First-principles data

According to HSE06 hybrid DFT, CdBeS2 [Pna21] has a computed smallest direct band-gap energy E$_{g}$,dir of 3.63 eV and a computed band gap with SOC of 3.62 eV.